DFT results

At the HSE06 level, F on O's site next to interstitial H in monoclinic HfO2 (P21/c) (in its lowest form at each charge) (remark: not checked against measurements) shows a change in formation energy at a hydrostatic volume change of -1.5% (charge -2, Fermi level at the valence band top) of 135 meV, a change in formation energy at a hydrostatic volume change of +1.5% (charge -2, Fermi level at the valence band top) of -85 meV, a change in formation energy at -2% biaxial strain in the (001) plane (charge -2, Fermi level at the valence band top) of 478 meV, a change in formation energy at +2% biaxial strain in the (001) plane (charge -2, Fermi level at the valence band top) of -399 meV, a change in formation energy at -1% strain under uniaxial stress along [100] (charge -2, Fermi level at the valence band top) of 129 meV and a change in formation energy at +1% strain under uniaxial stress along [100] (charge -2, Fermi level at the valence band top) of -123 meV.